First-principles data

amorphous SiO2 with 4.1 F per nm², etch step (*O)SiF3 + HCl(g) → *OH + SiClF3(g) (HCl breaking the last Si-O back bond; once the site has reacted with 2 HF), at the Si that starts bonded to F at 1.56, F at 1.57, F at 1.57 and O at 1.60 Å, whose 1.60 Å bond breaks, 1.45 nm² cell; HSE06-D3(BJ)//r2SCAN+rVV10 with a ωB97M-V cluster correction (remark: not checked against measurements; one patch of a glass that a learned potential made; one site of one small amorphous model; the surface is metastable, as it has a lower form); initial-state adsorption energy Ead (negative for binding): -0.22 eV; energy of reaction for infinitely separated reactants and products: 0.55 eV; energy change on forming the adsorbed products from the separated reactants: 0.15 eV; desorption energy of the gas-phase product: 0.40 eV
(111)-oriented germanium in which every top surface atom carries one H atom, etch step (*Ge)2GeCl2 + HCl(g) → (*Ge)GeCl3 + *GeH (HCl breaking the Ge-Ge back bond; once the site has reacted with 1 HCl), 1.25 nm² cell; HSE06-D3(BJ)//r2SCAN+rVV10 (remark: not checked against measurements); initial-state adsorption energy Ead (negative for binding): -0.29 eV; reaction energy ΔEr (product relative to isolated reactants): 0.06 eV
(110)-oriented silicon in which every top surface atom carries one H atom, etch step (*Si)(*SiH)Si(OH)2 + H2O(g) → (*Si)Si(OH)3 + *SiH2 (H2O breaking the Si-Si chain bond; once the site has reacted with 1 H2O), 1.25 nm² cell; r2SCAN+rVV10 (remark: not checked against measurements); initial-state adsorption energy Ead (negative for binding): -0.49 eV; reaction energy ΔEr (product relative to isolated reactants): -0.34 eV